{"compound": "Zr2CN", "space_group": "P4/mmm", "system": "(110) surface, 6.9 Å film", "method": "r2SCAN+SOC", "calculated bandgap energy [eV]": 0.00}